compound	symmetry	case	theory	result
MnFe6CoB4	Cmm2	-	DFT-HSE06	DOS near E_F (about ±0.4 eV) 0.279 states/eV per atom; spin polarization P close to the Fermi level -20.99 %; largest on-site spin moment 3.226 μB
Zr3C2S	P63/mmc	neutral C vacancy, 48-atom cell	SOGGA	DOS near E_F (about ±0.4 eV) 0.275 states/eV per atom
SrPd₂GaSn	P4/nmm, #129	neutral V_Pd (4-fold site), 30-atom supercell	DFT-r2SCAN	DOS near E_F (about ±0.4 eV) 0.522 states/eV per atom
AlNbCN	P3m1, #156	neutral V_Al, 36-atom supercell	HISS	DOS near E_F (about ±0.4 eV) 0.200 states/eV per atom